Computed values

reaction MnH(CO)(g) + e⁻ → Mn(CO)⁺(g) + H(g) + 2e⁻ by ωB97M-V//ωB97X-D3(BJ) (remark: not checked against measurements) → 0 K thermochemical threshold energy 9.26 eV
the gas-phase ion-pair formation e⁻ + WF2(NH2) → WF(NH2)⁺ + F⁻ + e⁻ by ωB97M-V//ωB97X-D3(BJ) (remark: not checked against measurements; a ground state's spin is unsure) → 0 K thermochemical threshold energy 9.98 eV
gas-phase ion-pair dissociation e⁻ + TaH<sub>2</sub>F<sub>2</sub> → TaHF<sub>2</sub>⁺ + H⁻ + e⁻ by r²SCAN-D4//ωB97X-D3(BJ) (remark: not checked against measurements) → 0 K thermochemical threshold energy 10.42 eV
the gas-phase dissociative ionization e⁻ + GeMe3Et → GeMe3⁺ + C2H5 + 2 e⁻ by r²SCAN-D4//ωB97X-D3(BJ) (remark: not checked against measurements) → 0 K thermochemical threshold energy 9.34 eV